With DFT-PBEsol, we obtain for Au an elastic tensor component C44 of 37.68 GPa, a polycrystalline transverse sound velocity of 1.157 km s⁻¹ and an elastic-constant Debye temperature T_D of 151.5 K. Experiment gives Au (Fm-3m) a C44 of 42 GPa (cubic, single crystal, 296.5 K), a transverse speed of sound of 1.2 km/s (approximate) and a Debye temperature of 164 K (calorimetric, from T-cubed law below 20 K).